Crystal & Case & Functional & Remark & Mean initial-state O 1s binding-energy shift (relative to the same atoms without the defect) [eV] \\
\hline
amorphous In-Ga-Zn oxide (In:Ga:Zn = 2:1:3) & 10 non-hydroxyl O atoms (those within 4 Å of the defect) at interstitial H (charge -1; as a hydroxyl; nearest metals Zn at 2.3 Å, Zn at 2.3 Å, Zn at 2.5 Å, Zn at 2.6 Å and Zn at 2.8 Å) & r²SCAN & not checked against measurements; a learned potential made the glass; metals trap two of the electrons, and in HSE06 such forms are almost never as stable as charge +1; includes a lasting rearrangement of the glass; without the cell's charged background, about 0.2 eV higher per unit of positive charge & -0.11 \\